Calculated properties

With ωB97X-D3(BJ), we obtain for gaseous Mn(OH)(hfac) (name: (hexafluoroacetylacetonato)(hydroxo)manganese) a minimum Mn–O distance between central atom and ligand of 1.836 Å, a maximum centre-to-ligand Mn–O distance of 2.055 Å, a narrowest O–Mn–O angle of 87 deg and a largest O–Mn–O bond angle of 141 deg.